First-principles data

PBEsol predicts that ErNi4Ag [F-43m] (-1% biaxial strain in the (001) plane) (remark: doubtful) has a density of states within about 0.2 eV of the Fermi energy of 2.014 states/eV per atom, a spin polarization near the Fermi level of -54.86 % and a strain energy per atom of -39.78 meV/atom.

PBE predicts that HgMnS2 [P3m1] (remark: not the ground state) has a K0 of 55 GPa.

PBE gives Al2O3 [R-3] an electron band mass of 0.38 m_0.

WC gives Cd3Mg3SSe5 [P3m1] a calculated smallest direct gap of 1.269 eV.

WC gives PbCaZr2O6 [Cmmm] an electron band mass of 0.65 m_0.

PBEsol gives Zn2SnHfO6 [R3] (remark: doubtful) a directionally averaged hole effective mass (harmonic mean) of 4.591 m_0.

GFN1-xTB (tight binding) predicts that h-BN [P63/mmc] (-0.75% uniaxial strain along [1-100]) (remark: doubtful) has a directionally averaged hole effective mass (harmonic mean) of 1.245 m_0.

optB88-vdW gives ordered Ta0.5Nb0.5As0.25P0.75 [Cm] (-2.4% biaxial strain in the (010) plane) an atomic volume of 16.1 A^3/atom.